Within DFT (r2SCAN), ordered Rb$_{0.5}$K$_{1.5}$N$_2$F (space group Cm) (at 10 GPa) is found to have a D(E) averaged from about 0.2 eV below to about 0.2 eV above E$_F$ of 0.359 states/eV per atom. Within r2SCAN+rVV10, MoSeTe (space group P$\bar{3}$m1) (using the ZrSeTe cell parameters) is found to have a magnetic moment per atom of 0.7 μB/atom. Within DFT-PBEsol, LiTa3O8 (space group Cm) (remark: doubtful) is found to have a direction-averaged hole mass m$_h$ (harmonic mean) of 3.778 m₀. Mo$_3$TiS$_2$Se$_6$ (space group P3m1) ((0001)-plane biaxial strain: -4.5%) was studied in DFT (LDA), where its D(E) averaged from about 0.4 eV below to about 0.4 eV above E$_F$ equals 0.219 states/eV per atom. TiLuGe (space group P4/nmm) was studied in DFT (r2SCAN), where its product of resistivity and electron mean free path along the c direction equals 44.86 10⁻¹⁶ Ω m². Pb$_2$SbI (space group R$\bar{3}$m) was studied in DFT (LDA), where its V/N equals 34 Å^3/atom. Within DFT (r2SCAN), InB3As4 (space group R3m) (at 10 GPa) is found to have a lowest q = 0 optical phonon frequency ν$_{opt}$ (minus sign if imaginary) of 27.73 cm-1. Within SevenNet-0+D3(BJ) (machine-learned potential), PbGa$_2$Br$_6$ (space group R3) ((0001)-plane biaxial strain: -4.5%) is found to have a lowest q = 0 optical phonon frequency ν$_{opt}$ (minus sign if imaginary) of 17.44 cm-1. As measured, MgGeO3 (phase not stated) has a refractive index of 1.755 (at 589 nm, middle principal value). Within DFT (r2SCAN), perovskite magnesium metagermanate (space group Pnma) is found to have a lowest q = 0 optical phonon frequency ν$_{opt}$ (minus sign if imaginary) of -33.46 cm-1, a mean electronic dielectric constant ε$_∞$ of 3.714 and a long-wavelength refractive index n$_∞$ averaged over polarisation directions of 1.927. Rb2HOBr (space group P21/m) (-0.5% uniaxial strain along [001]) was studied in DFT (r2SCAN), where its energy relative to the unstrained structure equals 0.046 meV per atom and its uniaxial tensile stress (negative in compression) equals -0.113 GPa. Zn$_2$MgSeTe$_2$ (space group P3m1) was studied in DFT-PBEsol, where its bulk modulus K equals 48 GPa. In experiments on unstrained Pt3V (phase not stated), the ordered moment is 1 μB (for V, 1.7 K, atomically ordered). TiAl3-type Pt$_3$V (under uniaxial strain of +1.5% in the [110] direction) was studied in DFT (r2SCAN), where its D(E) averaged from about 0.2 eV below to about 0.2 eV above E$_F$ equals 0.779 states/eV per atom, its average electron speed at the Fermi level equals 3.852 10⁵ m/s, its spin polarization around the Fermi energy equals 45.16 %, its maximum local spin moment equals 1.363 μB, its energy relative to the unstrained structure equals 3.598 meV per atom and its uniaxial tensile stress (negative in compression) equals 4.984 GPa. AgTaZr (space group P4/nmm) was studied in WC, where its D(E) averaged from about 0.2 eV below to about 0.2 eV above E$_F$ equals 0.899 states/eV per atom. Within hybrid DFT (HSE06), ScYLi$_2$SeS$_3$ (space group Pm) is found to have a calculated E$_{gap}$ of 2.5 eV. Within TM, LiLa2AuO2Se2 (space group P-4m2) (+2.4% biaxial strain in the (001) plane, other dimensions held) is found to have an energy relative to the unstrained structure of 11.90 meV per atom and a ⟨σ$_∥$⟩ (tension positive) of 4.209 GPa. ordered Rb$_{0.5}$K$_{0.5}$TlBrCl (space group P2/m) was studied in mBEEF, where its V/N equals 37 Å^3/atom.